{"compound": "La4ZrN4", "space_group": "R-3m", "method": "optB86b-vdW", "density [g/cm³]": 6.96, "energy above competing phases [meV/atom]": 48, "states at Fermi level [per eV per atom]": 0.56}
{"compound": "B20 RuSi", "method": "Boltzmann equation in r2SCAN", "share of the lattice thermal conductivity that is tunnelling between modes at 300 K by the Boltzmann equation in r2SCAN [%]": 1.05, "ratio of the best direction's lattice thermal conductivity to the worst's at 300 K by the Boltzmann equation in r2SCAN": 1.00, "lattice thermal conductivity in r2SCAN at 300 K in the worst direction [W/(m K)]": 16.02, "mean width of the phonons, as a share of their frequency, at 300 K by the Boltzmann equation in r2SCAN [%]": 0.65, "mean lattice thermal conductivity at 300 K by the Boltzmann equation in r2SCAN [W/(m K)]": 16.02}
{"compound": "trigonal Sb₃TeS₂", "space_group": "P3̄m1, No. 164", "method": "r2SCAN+D4", "density [g/cm³]": 5.52, "energy above competing phases [meV/atom]": 49, "states at Fermi level [per eV per atom]": 0.03}
{"compound": "trigonal ScMg₂Au₃", "space_group": "P3̄m1, No. 164", "method": "DFT (r2SCAN)", "highest vibration at Γ, without the longitudinal shift [cm⁻¹]": 252, "lowest optical vibration [cm⁻¹]": 39, "frequency of Sc in step with its own copies [cm⁻¹]": 203.9}
{"compound": "hexagonal YCo₄B", "space_group": "P6/mmm, No. 191", "system": "(0001) face", "method": "DFT (r2SCAN)", "surface energy [J/m2]": 2.12}
{"compound": "orthorhombic Y₃GaTe₂", "space_group": "Immm, No. 71", "method": "DFT (r2SCAN)", "volume [Å³/atom]": 28.4}
{"compound": "tetragonal Sr₂NbO₄", "space_group": "I4/mmm, No. 139", "system": "(102) face", "method": "DFT (r2SCAN)", "work function [eV]": 2.65}
{"compound": "orthorhombic NbGaSi", "space_group": "Cmcm, No. 63", "method": "DFT (r2SCAN)", "density [g/cm³]": 6.85, "energy above competing phases [meV/atom]": -5, "cohesive energy [eV/atom]": 5.12, "states at Fermi level [per eV per atom]": 0.22}
{"compound": "orthorhombic Sc₅SbS₄", "space_group": "Immm, No. 71", "method": "DFT (r2SCAN)", "spin polarisation of the current, negative for the minority spin [%]": 0.00, "lowest plasma frequency of any direction [eV]": 3.52, "highest plasma frequency of any direction [eV]": 5.34, "resistivity times mean free path [10⁻¹⁶ Ω m²]": 13.6, "resistivity times mean free path, along the best axis [10⁻¹⁶ Ω m²]": 10.9, "resistivity times mean free path, along the worst axis [10⁻¹⁶ Ω m²]": 21.9}
{"compound": "rhombohedral Bi₆O₈S", "space_group": "R3̄, No. 148", "method": "r2SCANh", "calculated least direct gap [eV]": 3.28, "calculated band gap with spin-orbit coupling [eV]": 2.73, "density [g/cm³]": 8.34, "energy above competing phases [meV/atom]": 29}
{"compound": "monoclinic SnGeO₄", "space_group": "P2/c, No. 13", "method": "hybrid DFT (HSE06)", "calculated band gap [eV]": 3.62}
{"compound": "orthorhombic Sc₃CuSi₂", "space_group": "Pnma, No. 62", "method": "r2SCAN+rVV10", "formation energy [eV/atom]": -0.71}
{"compound": "Bi2SeS2", "space_group": "Pnma", "method": "r2SCAN with independent particles and HSE06's gap, at long wavelengths", "long-wave birefringence by independent particles": 0.414, "long-wave refractive index by independent particles": 3.30}
{"compound": "D023-ZrGa₃", "space_group": "I4/mmm, No. 139", "method": "linear response in r2SCAN", "electron-phonon coupling λ in r2SCAN, with any correction for spin-orbit coupling": 0.26}
{"compound": "tetragonal Zr₃GeO₈", "space_group": "I4̄2m, No. 121", "method": "r2SCAN+rVV10", "density [g/cm³]": 6.01, "energy above competing phases [meV/atom]": 0, "cohesive energy [eV/atom]": 7.07}
{"compound": "Sc5Al3", "space_group": "C2/m", "method": "Meep, on r2SCAN", "wire-grid extinction ratio at 248 nm [dB]": 26.3, "wire-grid transmittance at 248 nm [%]": 45}